Crystal; Symmetry; Case; Method; Result
MnFeZn4; P4/mmm, No. 123; +1.6% [100] uniaxial strain; BLYP; net magnetic moment 0.86 μB/atom
Au3Sn6Bi2Sb; C2/m, No. 12; -; PET-OMat-S (machine-learned potential); "transverse speed of sound in a polycrystal 1.532 km/s; elastic Debye temperature 170.0 K"